Calculations on Hg3HfS2Cl6 [P21/c] with hybrid DFT (HSE06) yield a theoretical Eg (direct) of 4.07 eV.